Relaxed structures from a DFT study of an O vacancy near the interface of HfO2 on Ge(001)

They can include metastable forms and reference structures, such as a clean host or a free molecule. Learned potentials proposed many of the starting structures, and made any amorphous part.

A periodic cell (Ge88H4Hf37O85, charge -2), relaxed in r2SCAN:
214
Lattice="11.3521 0 0 0 11.3521 0 -0.0988 -0.4446 27.7928" pbc="T T T"
Ge 11.074 8.842 0.407
Ge 0.404 2.489 0.488
Ge 8.185 5.537 0.515
Ge 5.881 7.97 0.491
Ge 2.708 0.066 0.593
Ge 8.747 0.032 0.65
Ge 5.145 3.26 0.654
Ge 3.332 5.032 0.682
Ge 9.848 7.058 1.653
Ge 7.094 9.824 1.703
Ge 4.238 1.399 1.935
Ge 1.314 9.924 1.94
Ge 10.104 1.433 2.045
Ge 1.499 4.112 1.972
Ge 6.962 4.122 2.042
Ge 4.236 6.92 1.959
Ge 11.312 5.639 3.156
Ge 8.505 8.444 3.23
Ge 5.689 11.245 3.208
Ge 2.786 8.439 3.26
Ge 8.522 2.775 3.36
Ge 2.819 2.696 3.463
Ge 5.664 5.617 3.474
Ge 0.02 11.284 3.489
Ge 7.101 1.283 4.705
Ge 9.935 4.259 4.714
Ge 1.376 6.999 4.674
Ge 4.246 9.866 4.681
Ge 4.235 4.16 4.83
Ge 7.112 7.078 4.76
Ge 9.886 9.824 4.761
Ge 1.43 1.335 4.89
Ge -0.016 8.404 6.141
Ge 5.657 8.465 6.147
Ge 2.874 -0.097 6.208
Ge 8.487 -0.091 6.173
Ge 5.701 2.722 6.162
Ge -0.015 2.815 6.181
Ge 2.783 5.608 6.161
Ge 8.526 5.659 6.167
Ge 4.287 1.337 7.621
Ge 9.917 1.36 7.569
Ge 1.399 4.212 7.629
Ge 7.109 4.192 7.555
Ge 4.213 7.042 7.561
Ge 9.941 7.029 7.628
Ge 1.406 9.829 7.564
Ge 7.076 9.857 7.595
Ge -0.013 -0.091 8.97
Ge 5.675 -0.107 9.03
Ge 2.854 2.785 9.012
Ge 8.55 2.816 8.99
Ge 5.637 5.596 8.953
Ge 2.798 8.441 9.012
Ge 8.536 8.488 9.022
Ge -0.022 5.606 9.066
Ge 7.153 1.341 10.33
Ge 7.07 7.035 10.334
Ge 1.408 1.333 10.364
Ge 4.209 9.851 10.444
Ge 4.247 4.223 10.461
Ge 9.949 4.178 10.519
Ge 1.367 7.067 10.465
Ge 9.957 9.892 10.507
Ge 5.759 2.718 11.727
Ge 2.762 -0.068 11.835
Ge 8.46 5.685 11.81
Ge 5.657 8.4 11.788
Ge 8.613 0.098 11.863
Ge 0.056 2.677 11.885
Ge 2.778 5.682 11.872
Ge 0.026 8.49 11.995
Ge 7.078 9.977 13.037
Ge 4.206 1.435 13.132
Ge 7.153 4.127 13.172
Ge 1.405 4.187 13.294
Ge 4.318 6.988 13.32
Ge 9.871 7.032 13.35
Ge 10.115 1.274 13.492
Ge 1.358 10.039 13.454
Ge 5.499 -0.15 14.414
Ge 5.23 4.979 14.381
Ge 3.369 3.272 14.533
Ge 9.064 3.26 14.518
Ge 10.798 5.073 14.478
Ge 8.129 8.386 14.506
Ge 3.149 8.768 14.578
O 6.709 7.322 14.658
O 4.371 10.025 15.225
Ge 0.428 0.318 15.253
H 6.298 0.491 15.573
H 11.208 5.325 15.918
O 5.823 5.14 16.069
O 3.334 2.734 16.215
O 2.623 8.414 16.214
O 8.049 8.831 16.247
O 8.662 3.014 16.254
O 3.026 5.554 16.407
O 10.805 10.753 16.441
O 8.437 5.915 16.637
Hf 6.578 7.085 16.685
O 0.025 7.877 17.006
O 4.979 8.029 17.219
O 4.337 0.507 17.373
Hf 7.46 4.158 17.416
Hf 1.842 6.88 17.416
O 8.098 0.458 17.483
O 5.739 2.972 17.499
Hf 4.016 9.761 17.509
O 2.068 10.654 17.483
Hf 3.989 4.359 17.658
Hf 2.469 1.306 17.765
O 0.263 5.619 17.911
Hf 6.226 1.07 17.96
Hf 0.231 9.686 18.03
Hf 9.816 6.693 18.136
Hf 8.174 9.771 18.127
O 2.204 3.309 18.234
O 6.107 10.252 18.209
O 5.784 5.545 18.401
Hf 9.73 1.502 18.486
O 7.593 7.672 18.456
O 0.501 1.178 18.589
O 9.856 8.581 18.815
O 8.023 2.666 18.945
O 8.32 5.214 18.917
O 2.797 5.671 18.935
O 1.885 8.299 18.879
O 9.831 10.871 18.924
O 10.453 3.435 18.957
Hf 0.869 4.283 19.32
O 3.928 9.873 19.542
O 2.898 1.113 19.782
O 5.761 0.959 19.865
O 4.261 3.742 19.914
Hf 6.769 6.437 19.856
O 0.634 10.2 20.043
O 10.238 6.097 20.146
O 7.721 10.13 20.139
Hf 9.049 3.997 20.422
O 5.939 8.146 20.492
Hf 5.718 10.223 20.526
O 10.068 1.378 20.618
Hf 0.969 0.844 20.657
Hf 2.415 9.093 20.727
Hf 4.451 2.065 20.929
O 1.242 2.861 20.855
Hf 3.399 5.424 20.88
O 1.236 5.441 21.044
Hf 9.522 10.393 20.98
O 7.838 5.433 21.277
O 3.333 7.349 21.349
O 5.361 5.775 21.483
O 10.437 3.923 21.903
Hf 10.958 6.725 21.917
O 9.524 8.557 21.903
O 8.047 3.009 22.024
O 4.179 9.55 22.018
O 2.011 10.837 21.995
O 0.879 8.304 22.12
O 5.427 0.321 22.22
O 10.899 -0.148 22.359
O 8.35 0.149 22.358
Hf 5.17 7.752 22.384
O 3.224 1.747 22.5
O 5.34 3.159 22.543
Hf 1 3.884 22.638
O 3.03 4.4 22.58
Hf 9.661 1.848 22.726
Hf 6.788 4.512 22.725
O 6.753 9.199 22.735
Hf 3.644 -0.133 23.287
O 9.513 6.417 23.343
O 0.337 2.048 23.404
O 6.763 6.684 23.373
Hf 0.601 9.858 23.433
O 0.612 5.716 23.535
Hf 8.376 8.189 23.645
Hf 6.795 -0.206 23.73
Hf 3.851 3.208 24.011
O 4.596 7.481 24.318
O 2.436 9.854 24.293
O 9.526 3.4 24.411
O 10.329 9.047 24.431
O 9.298 0.972 24.607
O 4.998 10.415 24.617
O 6.718 1.599 24.75
O 1.851 3.684 24.689
O 7.354 4.542 24.702
O 3.103 1.391 24.937
O 4.825 4.72 24.9
O 7.974 9.881 24.892
O 0.298 -0.159 25.132
Hf 9.354 5.375 25.058
Hf 1.127 1.709 25.245
Hf 6.061 6.29 25.29
Hf 1.429 5.722 25.447
O 8.122 6.993 25.467
Hf 3.674 8.862 25.55
Hf 8.254 2.421 25.629
Hf 9.721 10.623 25.579
O 2.178 7.517 25.682
O 10.976 5.739 26.164
O 5.23 7.812 26.646
O 11.168 2.461 26.651
O 8.61 4.114 26.935
O 2.535 4.961 26.95
H 0.289 8.055 26.877
O 8.504 0.597 26.978
H 5.523 2.426 27.034
O 3.376 9.953 27.224
O 1.566 0.891 27.581
O 6.695 6.059 27.605
O 9.857 9.785 27.576

A periodic cell (Ge88H4Hf37O85, charge -2), relaxed in r2SCAN:
214
Lattice="11.3521 0 0 0 11.3521 0 -0.0988 -0.4446 27.7928" pbc="T T T"
Ge 11.07 8.809 0.415
Ge 0.375 2.471 0.482
Ge 8.167 5.521 0.517
Ge 5.869 7.955 0.495
Ge 2.684 0.058 0.593
Ge 5.116 3.24 0.649
Ge 8.748 -0.005 0.656
Ge 3.305 5.013 0.683
Ge 9.828 7.035 1.656
Ge 7.077 9.803 1.705
Ge 4.212 1.383 1.937
Ge 1.298 9.905 1.942
Ge 10.085 1.41 2.05
Ge 1.47 4.091 1.97
Ge 6.938 4.099 2.032
Ge 4.214 6.902 1.951
Ge 11.283 5.612 3.155
Ge 8.483 8.42 3.23
Ge 5.662 11.222 3.203
Ge 2.762 8.414 3.258
Ge 8.491 2.748 3.354
Ge 2.782 2.668 3.46
Ge 5.64 5.595 3.464
Ge -0.007 11.255 3.491
Ge 7.069 1.256 4.699
Ge 9.903 4.231 4.708
Ge 1.347 6.972 4.667
Ge 4.219 9.842 4.675
Ge 4.208 4.134 4.811
Ge 7.083 7.057 4.755
Ge 9.857 9.796 4.764
Ge 1.395 1.305 4.891
Ge 5.662 2.693 6.149
Ge 2.76 5.577 6.141
Ge 5.627 8.446 6.143
Ge 11.306 8.371 6.138
Ge 11.292 2.778 6.176
Ge 8.487 5.626 6.157
Ge 2.834 11.219 6.203
Ge 8.449 11.232 6.17
Ge 7.068 4.159 7.542
Ge 4.184 7.011 7.54
Ge 4.242 1.309 7.605
Ge 9.868 1.326 7.572
Ge 1.377 4.172 7.596
Ge 9.9 6.996 7.615
Ge 1.374 9.79 7.566
Ge 7.03 9.843 7.604
Ge 5.595 5.562 8.934
Ge 5.613 -0.115 9.035
Ge 11.296 -0.129 8.958
Ge 2.81 2.746 9.005
Ge 8.485 2.778 8.99
Ge 11.308 5.556 9.018
Ge 2.78 8.395 9.003
Ge 8.485 8.452 9.012
Ge 7.022 6.99 10.323
Ge 1.368 1.279 10.356
Ge 7.042 1.358 10.362
Ge 1.344 6.994 10.422
Ge 4.17 9.814 10.448
Ge 9.945 4.124 10.467
Ge 4.198 4.201 10.451
Ge 9.904 9.861 10.481
Ge 8.489 5.652 11.731
Ge 2.732 -0.094 11.843
Ge 8.46 0.022 11.811
Ge 5.619 2.72 11.81
Ge 5.611 8.353 11.794
Ge 0.029 2.635 11.871
Ge 2.671 5.546 11.874
Ge -0.023 8.383 11.902
Ge 7.209 4.091 13.087
Ge 7.059 9.844 13.102
Ge 4.06 1.441 13.236
Ge 4.131 6.968 13.234
Ge 9.829 6.995 13.323
Ge 9.935 1.26 13.392
Ge 1.415 4.029 13.37
Ge 1.294 9.888 13.379
Ge 5.917 5.721 14.271
Ge 5.481 -0.16 14.37
Ge 10.822 5.061 14.425
Ge 9.074 3.28 14.526
O 6.782 7.257 14.599
Ge 3.113 8.767 14.614
Ge 8.777 8.898 14.56
Ge 10.649 10.619 14.761
Ge 2.344 2.225 14.899
O 4.31 10.054 15.192
H 6.278 0.458 15.546
H 11.176 5.327 15.877
O 5.932 5.206 15.994
O 8.642 3.041 16.241
O 8.115 8.865 16.244
O 3.417 2.743 16.254
O 2.655 8.442 16.267
O 3.019 5.613 16.377
O 10.789 10.852 16.503
O 8.51 5.964 16.641
Hf 6.711 7.186 16.652
O 0.037 7.949 16.991
O 5.092 8.122 17.132
O 4.395 0.537 17.41
Hf 7.461 4.22 17.394
Hf 1.841 6.903 17.422
O 8.144 0.482 17.482
O 5.772 3.02 17.481
Hf 4.079 9.812 17.495
O 2.116 10.687 17.505
Hf 3.969 4.372 17.554
Hf 2.522 1.319 17.866
O 0.263 5.653 17.888
Hf 6.285 1.136 17.983
Hf 9.842 6.74 18.146
Hf 0.292 9.739 18.067
O 2.192 3.339 18.227
Hf 8.221 9.818 18.171
O 6.157 10.297 18.241
O 5.806 5.591 18.355
Hf 9.769 1.53 18.497
O 7.657 7.721 18.47
O 0.532 1.184 18.632
O 9.91 8.629 18.85
O 8.041 2.679 18.936
O 10.471 3.459 18.949
O 8.335 5.244 18.909
O 2.803 5.682 18.916
O 1.852 8.309 18.909
O 9.856 10.915 18.978
Hf 0.878 4.328 19.317
O 3.951 9.863 19.526
O 2.933 1.124 19.849
Hf 6.778 6.46 19.83
O 5.792 0.996 19.882
O 4.285 3.751 19.922
O 10.269 6.106 20.137
O 0.677 10.24 20.065
O 7.745 10.156 20.169
Hf 9.069 4.03 20.412
O 5.964 8.173 20.484
Hf 5.734 10.251 20.518
Hf 0.972 0.878 20.722
O 10.103 1.43 20.655
Hf 2.435 9.113 20.733
O 1.264 2.901 20.845
Hf 3.421 5.432 20.859
Hf 4.491 2.098 20.963
O 1.263 5.472 21.042
Hf 9.544 10.398 21.014
O 7.858 5.471 21.259
O 3.36 7.365 21.333
O 5.382 5.794 21.464
O 10.453 3.993 21.905
Hf 10.968 6.731 21.92
O 9.538 8.559 21.914
O 8.063 3.041 22.008
O 4.2 9.578 22.011
O 2.026 10.854 22.025
O 0.895 8.311 22.112
O 5.445 0.344 22.237
O 10.919 -0.156 22.372
O 8.371 0.175 22.383
Hf 5.184 7.772 22.37
O 3.241 1.771 22.52
O 5.359 3.188 22.587
Hf 1.015 3.917 22.626
O 3.05 4.43 22.583
Hf 9.654 1.872 22.735
Hf 6.813 4.545 22.709
O 6.77 9.215 22.744
Hf 3.66 -0.113 23.299
O 0.352 2.056 23.363
O 9.52 6.418 23.353
O 6.768 6.706 23.364
Hf 0.629 9.85 23.44
O 0.639 5.75 23.53
Hf 6.802 -0.209 23.743
Hf 8.384 8.19 23.654
Hf 3.844 3.241 24.029
O 4.603 7.496 24.307
O 2.466 9.845 24.288
O 9.514 3.402 24.409
O 10.357 9.034 24.44
O 9.384 0.968 24.628
O 5.014 10.435 24.632
O 1.832 3.698 24.682
O 7.336 4.589 24.683
O 6.791 1.586 24.78
O 3.087 1.409 24.95
O 8.005 9.89 24.895
O 4.791 4.74 24.962
O 0.339 -0.174 25.134
Hf 9.331 5.38 25.064
Hf 1.11 1.715 25.224
Hf 6.055 6.298 25.284
Hf 1.421 5.731 25.45
O 8.12 7.012 25.474
Hf 3.68 8.86 25.557
Hf 9.759 10.602 25.587
Hf 8.327 2.371 25.674
O 2.188 7.517 25.703
O 10.964 5.737 26.156
O 11.123 2.427 26.642
O 5.233 7.815 26.649
O 8.6 4.109 26.932
H 0.29 8.025 26.888
O 8.53 0.571 26.988
H 5.488 2.397 27.031
O 2.487 4.938 26.962
O 3.365 9.954 27.226
O 1.544 0.885 27.584
O 6.686 6.051 27.605
O 9.861 9.754 27.582

A periodic cell (Ge88H4Hf37O85), relaxed in r2SCAN:
214
Lattice="11.3521 0 0 0 11.3521 0 -0.0988 -0.4446 27.7928" pbc="T T T"
Ge 11.085 8.782 0.448
Ge 0.329 2.47 0.477
Ge 8.153 5.525 0.516
Ge 5.859 7.957 0.498
Ge 2.654 0.084 0.585
Ge 5.103 3.239 0.655
Ge 3.29 5.009 0.681
Ge 8.777 11.3 0.67
Ge 9.817 7.026 1.676
Ge 7.074 9.792 1.713
Ge 4.196 1.383 1.941
Ge 1.447 4.089 1.96
Ge 6.929 4.099 2.031
Ge 4.206 6.899 1.951
Ge 1.301 9.917 1.954
Ge 10.079 1.397 2.066
Ge 11.277 5.607 3.167
Ge 8.474 8.413 3.247
Ge 5.657 11.222 3.203
Ge 2.77 8.42 3.26
Ge 8.485 2.748 3.355
Ge 2.762 2.668 3.461
Ge 5.637 5.597 3.466
Ge 0.001 11.26 3.51
Ge 7.067 1.256 4.699
Ge 9.902 4.223 4.721
Ge 1.352 6.976 4.663
Ge 4.228 9.836 4.687
Ge 4.2 4.132 4.802
Ge 7.079 7.048 4.777
Ge 9.858 9.799 4.761
Ge 1.396 1.309 4.921
Ge 5.659 2.695 6.14
Ge 2.765 5.58 6.136
Ge 11.311 8.375 6.127
Ge 11.29 2.787 6.208
Ge 8.493 5.62 6.176
Ge 5.633 8.446 6.168
Ge 2.849 11.211 6.218
Ge 8.457 11.234 6.166
Ge 7.065 4.145 7.548
Ge 4.266 1.306 7.609
Ge 9.863 1.319 7.591
Ge 1.391 4.194 7.611
Ge 4.185 6.997 7.556
Ge 9.923 7.007 7.613
Ge 1.378 9.773 7.57
Ge 7.061 9.844 7.61
Ge 5.611 5.558 8.949
Ge 5.662 -0.104 9.038
Ge 11.315 -0.134 8.961
Ge 2.824 2.743 8.99
Ge 8.466 2.765 9.01
Ge -0.021 5.596 9.037
Ge 2.766 8.366 9.022
Ge 8.526 8.459 9.018
Ge 1.366 1.31 10.344
Ge 7.057 6.996 10.315
Ge 7.069 1.334 10.438
Ge 9.946 4.148 10.424
Ge 4.206 4.181 10.446
Ge 4.189 9.811 10.386
Ge 1.343 7.007 10.526
Ge 9.921 9.883 10.507
Ge 8.511 5.642 11.733
Ge 5.633 8.371 11.738
Ge 2.775 -0.089 11.764
Ge 11.296 2.615 11.824
Ge 5.64 2.744 11.842
Ge 8.603 0.085 11.898
Ge 2.71 5.501 11.91
Ge -0.023 8.466 12.013
Ge 7.07 9.916 13.027
Ge 7.324 4.012 13.119
Ge 4.118 1.345 13.212
Ge 4.248 6.893 13.184
Ge 1.297 4.013 13.321
Ge 9.886 6.953 13.35
Ge 1.51 9.909 13.388
Ge 10.233 1.113 13.511
Ge 5.964 5.589 14.276
Ge 5.528 -0.196 14.424
Ge 10.785 5.011 14.508
Ge 8.195 8.362 14.508
Ge 3.279 8.682 14.525
Ge 9.166 3.119 14.555
O 6.77 7.208 14.689
Ge 2.403 2.257 14.757
O 4.436 9.953 15.238
Ge 0.933 -0.018 15.409
H 6.313 0.475 15.576
H 11.236 5.308 15.925
O 5.889 5.173 16.009
O 2.646 8.399 16.118
O 3.295 2.639 16.235
O 7.986 8.804 16.232
O 8.681 2.994 16.281
O 3.043 5.563 16.335
O 10.881 10.909 16.426
O 8.478 5.932 16.65
Hf 6.6 7.104 16.825
O 0.106 7.92 16.992
O 1.988 10.829 17.017
O 4.953 8.013 17.233
O 4.304 0.476 17.443
Hf 7.485 4.151 17.427
Hf 1.915 6.901 17.365
O 8.121 0.476 17.524
O 5.741 2.985 17.467
Hf 3.964 9.708 17.514
Hf 4.008 4.394 17.568
Hf 2.506 1.386 17.914
O 0.318 5.66 17.885
Hf 6.2 1.055 17.952
Hf 0.219 9.714 18.014
Hf 9.858 6.688 18.111
Hf 8.168 9.816 18.133
O 6.114 10.248 18.118
O 2.251 3.381 18.243
O 5.832 5.594 18.355
Hf 9.741 1.533 18.52
O 7.604 7.706 18.509
O 0.532 1.23 18.604
O 2.143 8.515 18.648
O 9.87 8.623 18.672
O 10.46 3.483 18.936
O 8.327 5.243 18.927
O 2.873 5.737 18.884
O 8.037 2.702 18.955
O 9.868 10.898 19.015
Hf 0.87 4.321 19.314
O 3.977 9.986 19.543
O 5.778 0.975 19.869
O 2.927 1.16 19.861
O 4.31 3.766 19.926
Hf 6.779 6.457 19.899
O 0.868 10.278 19.894
O 10.279 6.158 20.104
O 7.686 10.173 20.108
Hf 9.065 4.035 20.425
O 5.948 8.179 20.498
Hf 5.718 10.271 20.581
Hf 0.943 0.871 20.728
O 10.055 1.485 20.656
Hf 2.489 9.16 20.697
O 1.234 2.893 20.834
Hf 3.424 5.444 20.849
Hf 4.503 2.107 20.981
O 1.272 5.474 21.002
Hf 9.408 10.46 21.072
O 7.882 5.493 21.294
O 3.36 7.383 21.289
O 5.38 5.799 21.478
O 10.455 4.063 21.906
Hf 10.968 6.725 21.913
O 9.48 8.603 21.886
O 8.051 3.07 22.015
O 0.87 8.331 22.009
O 4.183 9.592 22.016
O 2.029 10.864 21.998
O 10.947 -0.177 22.268
O 5.423 0.371 22.257
O 8.331 0.23 22.401
Hf 5.161 7.791 22.386
O 3.223 1.795 22.511
O 5.357 3.186 22.609
Hf 1.018 3.922 22.616
O 3.047 4.441 22.57
Hf 6.797 4.565 22.731
O 6.743 9.269 22.723
Hf 9.626 1.923 22.765
Hf 3.631 -0.084 23.32
O 0.333 2.06 23.335
O 9.529 6.45 23.358
O 6.756 6.758 23.355
Hf 0.628 9.833 23.391
O 0.674 5.775 23.502
Hf 8.363 8.204 23.644
Hf 6.761 -0.192 23.808
Hf 3.824 3.261 24.033
O 2.464 9.806 24.238
O 4.58 7.513 24.309
O 9.488 3.406 24.407
O 10.362 9.03 24.397
O 9.455 0.95 24.623
O 4.996 10.475 24.647
O 1.805 3.692 24.668
O 7.315 4.663 24.672
O 6.873 1.586 24.846
O 3.053 1.401 24.932
O 4.776 4.768 24.936
O 8.015 9.906 24.881
O 0.365 -0.198 25.088
Hf 9.3 5.402 25.068
Hf 1.073 1.707 25.216
Hf 6.043 6.327 25.29
Hf 1.412 5.727 25.447
O 8.112 7.049 25.468
Hf 3.639 8.853 25.576
Hf 9.792 10.571 25.585
O 2.166 7.516 25.725
Hf 8.434 2.318 25.752
O 10.954 5.723 26.135
O 11.026 2.375 26.627
O 5.212 7.834 26.656
O 8.592 4.12 26.922
O 2.481 4.915 26.946
H 0.319 7.98 26.932
O 8.578 0.523 26.995
H 5.471 2.394 27.038
O 3.313 9.989 27.197
O 1.512 0.908 27.56
O 6.681 6.062 27.589
O 9.885 9.719 27.58

A periodic cell (Ge88H4Hf37O85, charge +2), relaxed in r2SCAN:
214
Lattice="11.3521 0 0 0 11.3521 0 -0.0988 -0.4446 27.7928" pbc="T T T"
Ge 11.076 8.751 0.449
Ge 0.297 2.441 0.471
Ge 5.818 7.948 0.518
Ge 2.614 0.06 0.605
Ge 5.078 3.227 0.627
Ge 3.249 4.981 0.61
Ge 8.102 5.516 0.555
Ge 8.761 11.268 0.716
Ge 9.791 7.013 1.67
Ge 7.046 9.774 1.717
Ge 4.17 1.377 1.917
Ge 1.422 4.078 1.929
Ge 4.145 6.876 1.92
Ge 6.882 4.076 2.04
Ge 1.276 9.893 1.964
Ge 10.059 1.391 2.079
Ge 11.259 5.596 3.141
Ge 8.455 8.403 3.236
Ge 5.633 11.222 3.181
Ge 8.459 2.74 3.35
Ge 2.745 8.405 3.252
Ge 2.746 2.67 3.43
Ge 5.589 5.592 3.444
Ge 11.338 11.252 3.508
Ge 1.325 6.967 4.638
Ge 7.042 1.25 4.674
Ge 9.884 4.223 4.69
Ge 7.053 7.038 4.741
Ge 4.213 9.833 4.655
Ge 9.839 9.793 4.736
Ge 4.171 4.127 4.778
Ge 1.394 1.308 4.89
Ge 5.646 2.702 6.114
Ge 2.741 5.58 6.112
Ge 11.293 8.376 6.107
Ge 5.623 8.451 6.138
Ge 8.443 11.235 6.136
Ge 11.283 2.792 6.17
Ge 8.479 5.622 6.15
Ge 2.852 11.218 6.197
Ge 9.855 1.329 7.527
Ge 7.052 4.154 7.507
Ge 4.177 6.998 7.498
Ge 1.371 9.784 7.518
Ge 4.266 1.32 7.579
Ge 1.369 4.199 7.573
Ge 9.904 7.012 7.581
Ge 7.056 9.848 7.566
Ge 11.304 -0.116 8.921
Ge 5.609 5.581 8.924
Ge 5.684 -0.083 9.012
Ge 2.821 2.77 8.967
Ge 8.476 2.78 8.97
Ge 11.318 5.607 9.02
Ge 2.768 8.376 8.97
Ge 8.506 8.468 9.003
Ge 1.37 1.314 10.277
Ge 7.052 7.004 10.295
Ge 4.222 9.803 10.295
Ge 7.109 1.357 10.396
Ge 4.212 4.209 10.402
Ge 9.929 4.155 10.387
Ge 9.947 9.872 10.45
Ge 1.357 7.023 10.456
Ge 2.788 -0.121 11.67
Ge 8.5 5.664 11.749
Ge 5.623 8.396 11.743
Ge 0.008 2.686 11.787
Ge 5.65 2.761 11.803
Ge 8.598 0.034 11.879
Ge 2.737 5.569 11.893
Ge 0.008 8.472 11.974
Ge 7.044 9.936 13.027
Ge 4.116 1.334 13.06
Ge 7.228 4.095 13.102
Ge 4.177 7.026 13.207
Ge 1.324 4.108 13.271
Ge 9.902 6.999 13.319
Ge 1.449 10.005 13.291
Ge 10.076 1.342 13.405
Ge 5.878 5.69 14.328
Ge 5.529 -0.102 14.39
Ge 10.827 5.093 14.523
Ge 8.202 8.4 14.513
Ge 2.548 2.405 14.619
Ge 9.092 3.314 14.568
Ge 3.187 8.824 14.616
O 6.819 7.219 14.7
Ge 0.539 0.343 14.943
O 4.43 10.06 15.206
H 6.297 0.636 15.489
O 3.785 3.011 15.662
O 5.875 5.265 16.037
H 11.273 5.319 15.957
O 3.096 5.615 16.122
O 8.658 3.068 16.24
O 2.669 8.469 16.215
O 8.043 8.847 16.211
O 11.19 10.86 16.307
O 8.547 5.971 16.677
Hf 6.717 7.159 16.886
O 0.241 7.765 16.87
Hf 4.117 4.325 17.245
O 5.043 8.046 17.235
Hf 2.019 6.775 17.348
O 5.894 3.064 17.434
O 2.314 10.719 17.361
O 4.437 0.748 17.519
Hf 7.604 4.243 17.531
Hf 4.273 9.862 17.506
O 8.328 0.551 17.563
O 6.251 10.429 17.744
Hf 0.623 9.571 17.835
O 2.398 3.164 17.852
O 0.406 5.58 17.927
Hf 6.368 1.195 18.08
Hf 10.01 6.834 18.085
Hf 8.292 9.918 18.14
Hf 2.583 1.173 18.188
O 10.037 8.908 18.288
O 6.083 5.651 18.385
O 7.769 7.792 18.549
O 0.516 1.28 18.691
Hf 9.783 1.541 18.709
O 3.062 5.519 18.686
O 2.059 8.25 18.792
O 10.478 3.517 18.918
O 8.007 2.709 18.993
O 8.551 5.287 19.02
Hf 1.034 4.048 19.113
O 9.768 -0.301 19.509
O 4.102 9.877 19.543
O 0.989 10.286 19.785
O 4.339 3.602 19.946
O 5.818 0.892 19.965
Hf 6.964 6.521 19.963
O 10.403 6.771 20.02
O 7.548 10.11 20.038
O 2.936 1.008 20.09
Hf 9.135 3.986 20.5
O 5.99 8.154 20.597
O 1.428 5.278 20.728
Hf 3.503 5.346 20.704
Hf 2.449 9.08 20.683
Hf 0.79 0.77 20.808
O 10.016 1.87 20.822
O 1.211 2.786 20.795
Hf 5.675 10.242 20.792
Hf 4.529 2.04 21.093
O 3.373 7.29 21.228
Hf 9.106 10.328 21.288
O 7.991 5.512 21.371
O 5.45 5.743 21.441
O 10.546 4.558 21.794
Hf 10.837 6.751 21.932
O 0.848 8.341 22.007
O 9.35 8.477 21.992
O 8.08 3.117 22.101
O 4.084 9.525 22.081
O 1.91 10.862 22.093
O 10.777 -0.226 22.217
O 5.337 0.324 22.391
Hf 5.071 7.695 22.384
O 8.157 0.266 22.489
Hf 1.055 3.985 22.471
O 3.093 4.423 22.505
O 3.201 1.783 22.597
O 5.377 3.155 22.691
Hf 6.788 4.582 22.747
Hf 9.511 1.854 22.85
O 6.718 9.306 22.761
O 0.227 2.11 23.239
Hf 3.519 -0.103 23.405
O 0.806 5.865 23.402
O 6.693 6.747 23.404
Hf 0.574 9.805 23.387
O 9.502 6.441 23.504
Hf 8.281 8.142 23.786
Hf 6.651 -0.233 23.977
Hf 3.77 3.262 24.043
O 4.518 7.49 24.333
O 2.372 9.751 24.303
O 10.303 9.018 24.43
O 9.425 3.366 24.455
O 1.738 3.696 24.56
O 9.382 0.902 24.691
O 7.235 4.648 24.708
O 4.893 10.449 24.742
O 0.3 -0.172 25.044
O 2.933 1.389 24.98
O 6.808 1.555 24.974
O 4.677 4.765 25.005
O 7.955 9.874 24.988
Hf 0.962 1.757 25.132
Hf 9.225 5.356 25.147
Hf 5.955 6.287 25.33
Hf 1.388 5.713 25.371
O 8.035 7.011 25.567
Hf 3.574 8.809 25.621
Hf 9.774 10.538 25.634
Hf 8.393 2.282 25.833
O 2.13 7.469 25.835
O 10.945 5.677 26.091
O 10.977 2.353 26.632
O 5.175 7.818 26.68
O 2.418 4.78 26.873
H 0.306 7.948 26.931
H 5.48 2.372 27.026
O 8.549 4.096 26.976
O 8.552 0.501 27.061
O 3.292 9.943 27.256
O 1.435 0.841 27.598
O 6.613 6.028 27.645
O 9.873 9.695 27.624
